Mo4 Ta1 V3 (No. 47) / MS0 / volume: 14.8 Å³/atom
Al3 Cu1 Ni1 Rh1 (No. 99) / r2SCAN+rVV10 / volume: 12.5 Å³/atom
Mg1 O4 Y2 (No. 227) / MACE-MPA-0 (machine-learned potential) / volume: 14.7 Å³/atom
Hf1 Se1 Te1 (No. 156) / r2SCAN+D3(BJ) / volume: 28.0 Å³/atom
Mo1 Si2 Ti3 (No. 42) / HSE06 / volume: 14.9 Å³/atom
Zn2HgSe2Te (Cm) / PET-MAD-S 1.6 (machine-learned potential) / volume: 26.7 Å³/atom
Ba1 Ga1 Pd1 Zn1 (No. 160) / r2SCAN+SOC / volume: 24.6 Å³/atom
Ba2ZrSnO6 (Fm-3m) / HSE06 / volume: 14.4 Å³/atom
Au2 Ti3 (No. 139) / PBEsol / volume: 16.5 Å³/atom
Ag1 Cu1 In2 Te4 (No. 82), P = 4 GPa / HSE06 / volume: 30.0 Å³/atom
H1 Ir1 S1 Se1 (No. 160) / MACE-MPA-0 (machine-learned potential) / volume: 19.2 Å³/atom
Mo1 Ta1 W2 (No. 216) / PET-OMAD-S (machine-learned potential) / volume: 16.0 Å³/atom
ZrAl₂ (zirconium dialuminide) (No. 191) / HSE06 / volume: 17.9 Å³/atom
Al6 Cu1 Rh1 (No. 123) / PBEsol / volume: 14.5 Å³/atom
CsHS (cesium hydrogen sulfide) (No. 11), +1% biaxial strain parallel to (010) / PBEsol / volume: 29.8 Å³/atom
Mo5 Ti3 (No. 69) / HSEsol / volume: 15.2 Å³/atom